DFT results

Zr(N(CH3)2)Cp adsorbed on Al-terminated D023-ZrAl3(110) by RPBE//rev-vdW-DF2 (remark: the same calculation in rev-vdW-DF2 missed its lab check) → formation energy referenced to solid Zr and gas-phase CH₄, NH₃ and H₂ 6.31 eV
an O vacancy near the interface of amorphous SiO2 on β-Ga2O3(-201), 0.9 Å into the β-Ga2O3 from interface 2, at a site bonded to 3 Ga, Fermi level at the VBM of β-Ga2O3, against O2 molecules by HISS (remark: one site in one model; not checked against measurements) → formation energy of the defect with charge q = +1 1.99 eV, formation energy of the defect with charge q = 0 4.58 eV